Calculated properties

Calculations on Si6TaTiV (Fmm2) with LDA (remark: doubtful: it includes the strain energy of another functional's geometry) yield an energy of formation of -0.46 eV/atom.